According to r2SCAN+rVV10, Cs2CaCl4 [Cmcm] has a density of 3.08 g/cm³, an energy above competing phases of 17 meV/atom and a cohesive energy of 3.86 eV/atom. According to HSE06+D3, Li2NbSe2Br [P63/mmc] has a calculated band gap of 1.69 eV. At the HSE06 hybrid DFT level, Li5Tl3Br12 [P1] shows a calculated least direct gap of 2.47 eV. At the r2SCAN+rVV10 level, Ni(UO2)2(PO4)2·12H2O [P-1] (remark: the magnetic order is undecided) shows a net magnetic moment of 0.04 μB per atom.